First-principles data

compound  symmetry  case  theory  remark  result
cubic Cs2CaGeCl6  #225  -  HSE06  -  calculated least direct gap 4.71 eV
hexagonal AuScS2  #194  temperature: 300  r²SCAN+rVV10  -  share of the heat-carrying phonons' scattering that is by four-phonon collisions at 300 K by the Boltzmann equation in r2SCAN 11 %; free path beyond which half of the heat is carried at 300 K by the Boltzmann equation in r2SCAN 23.0 nm
hexagonal LuAuAl  #189  element: Au  PBEsol, harmonic  -  root-mean-square displacement of Au along one axis at 298 K by PBEsol 0.080 Å
monoclinic OsSbS  #14  -  r2SCAN  -  mean electron effective mass 1.41 electron masses
monoclinic Bi2InS4Cl  #12  -  r²SCAN+rVV10  without LO-TO splitting  highest zone-center phonon frequency 300 cm⁻¹
orthorhombic Na2LiSbSe3  #19  -  r²SCAN+rVV10  -  largest Brillouin figure n⁷p²/ρv 1065 10⁻⁹ m² s/kg; change of the mean refractive index with pressure 48.04 10⁻³ per GPa; largest stress-optic coefficient 50.23 per TPa; largest acousto-optic figure of merit for longitudinal sound 142.03 10⁻¹⁵ s³/kg
LuCuTe2  P3m1  temperature: 600, bands: hse06, carriers: electrons, doping: 20  phonons at Γ and the response to a field (r²SCAN+rVV10)  -  static permittivity, as AMSET was given it 16.7; polar phonon's effective energy 18 meV
tetragonal Cu3In3Se4Br4  #81  -  r²SCAN+rVV10  -  formation energy -0.63 eV per atom
monoclinic LiSi(HF2)F4  #15  -  r²SCAN+rVV10  -  calculated least direct gap 8.54 eV
rhombohedral Lu2H3Br2  #166  -  r²SCAN+rVV10  -  net magnetic moment 0.00 μB per atom
NaCl-type PaN  -  -  r2SCAN  -  density 13.46 g/cm³; energy above competing phases -160 meV/atom; cohesive energy 7.37 eV/atom; states at Fermi level 0.55 per eV per atom
tetragonal LiPdH  #123  -  PBEsol  -  density 6.37 g/cm³; states at Fermi level 0.15 per eV per atom
rhombohedral ThZnPN  #166  -  PBEsol  without LO-TO splitting  highest zone-center phonon frequency 509 cm⁻¹
orthorhombic CsThTe4  #63  -  r²SCAN+rVV10  -  formation energy -1.12 eV per atom
monoclinic BeIn2I4  #4  -  r²SCAN+rVV10  -  shear modulus 6.6 GPa; Young's modulus 17 GPa
rutile SnO2  -  temperature: 600, doping: 20  r²SCAN's bands with HSE06's correction to the gap (with spin-orbit coupling)  -  calculated band gap with spin-orbit coupling, negative for an overlap 2.93 eV